At the r2SCAN+rVV10 level, ZrO₂:Al (monoclinic P21/c, 12.5 cat.% Al, compensating V_O at 3.12% of O sites, dopants sequentially filling adjacent cation planes ⊥ polar-phase c axis) (supercell of Zr₂₈Al₄O₆₂, σij = 0 for all components) (remark: the monoclinic phase is strongly distorted) shows a Born effective charge Z* of Al (average) of 3.29 e, a Born effective charge Z* of Zr (average) of 5.18 e and a Born effective charge Z* of O (average) of -2.55 e. At the r2SCAN+rVV10 level, Hf₀.₅Zr₀.₅O₂:Al,V (9.38 and 9.38 cat%, respectively) in the monoclinic P21/c phase (zero pressure, one Hf₁₃Zr₁₃Al₃V₃O₆₄ SQS) shows a Born effective charge Z* of Al (average) of 3.30 e, a Born effective charge Z* of Hf (average) of 5.23 e, a Born effective charge Z* of Zr (average) of 5.32 e, a Born effective charge Z* of V (average) of 5.38 e and a Born effective charge Z* of O (average) of -2.55 e.